Computed values

We ran DFT-r2SCAN on NdAl3B4O12 (R32) and found that its maximum local spin moment is 2.908 μ_B.
We ran DFT-r2SCAN on the (001) surface of ThCrS3 (Pnma) (5.8 Å film) (remark: not the ground state) and found that its ionisation energy is 5.04 eV.
We ran DFT-PBEsol on an Au-for-Rh substitution (Au_Rh) in Sr₅RhAg₂ (P-1, triclinic) (1 in 4) and found that its electronic density of states near the Fermi level (within about 0.4 eV) is 0.624 states/eV per atom.
We ran rVV10 on a P-for-Se substitution (P_Se) (site 1 of 4) in SnPt₃Se₈ (P-3m1, trigonal) (1 in 32) and found that its electronic density of states near the Fermi level (within about 0.4 eV) is 0.241 states/eV per atom.
When neutral O in an interstitial position (Oᵢ) in Rb₃PoH (R-3m, rhombohedral) (35-atom cell, from the pure elements) is calculated with DFT-HSE06 (remark: doubtful: it includes the strain energy of another functional's geometry), the formation energy is 0.27 eV.
We ran DFT-PBEsol on a neutral C vacancy (site 2 of 4) in Ta6NbVC4 (P3m1) (48-atom cell) (remark: doubtful: the moment doesn't fit the electron count, so bands are partly filled on this k-mesh) and found that its total spin moment per cell is 1.464 μ_B and its maximum local spin moment is 0.249 μ_B.
When RbK2H2F (I4/mmm) is calculated with DFT (LDA), the directional harmonic mean hole mass ⟨1/mh*⟩⁻¹ is 1.276 mₑ.
When Y₄Pd₂Ag (R-3m, rhombohedral) is calculated with DFT-PBEsol, the bulk elastic modulus is 74 GPa.
We ran r2SCAN+rVV10 on Sn₂Ge₄Te₇ (R-3m, rhombohedral) and found that its unit-cell edge length a is 4.179 Å and its c-axis length is 74.31 Å.
We ran HSE12s on neutral Ca on the Zn site (Ca_Zn) in SrCaZn₂Si₂ (P-3m1, trigonal) (24-atom cell) (remark: doubtful: the average over energy may be far from the value at the Fermi level itself, and can even change the other way) and found that its electronic density of states near the Fermi level (within about 0.4 eV) is 0.195 states/eV per atom.
We ran DFT-HSE06 on Sr₄HfTiO₈ (Cmmm, orthorhombic) and found that its Hf–neighbour distance averaged over the 6 closest atoms is 2.049 Å.
We ran r2SCAN+rVV10 on ZrTiWTe6 (P312) (remark: doubtful: two programs disagree under rev-vdW-DF2) and found that its c-axis length is 6.807 Å.
When the Pb₂Sn₄S₃Se₃(1 1 0) surface (P2/m, monoclinic) (10.8 Å film) is calculated with r2SCAN+rVV10, the ionisation energy is 4.70 eV.
When the Co₈Au(0 0 1) surface (I4/mmm, tetragonal) (7.1 Å film) is calculated with DFT-HSE06 (remark: doubtful: the cells may be in different spin or electronic states, so their differences needn't come from the stated change), the electronic density of states near the Fermi level (within about 0.2 eV) is 0.199 states/eV per atom, the spin polarization near EF is 9.66 % and the maximum local spin moment is 2.162 μ_B.
We ran r2SCAN+rVV10 on a neutral Ge vacancy (V_Ge) in Na₂TiGeO₅ (P4/nmm, tetragonal) (36-atom cell) (remark: doubtful) and found that its calculated widest DOS gap near the Fermi level EF is 2.229 eV.
When the Pd₃In(0001) surface (P6₃/mmc, hexagonal) (11.3 Å film) is calculated with r2SCAN+rVV10, the work function φ is 4.86 eV.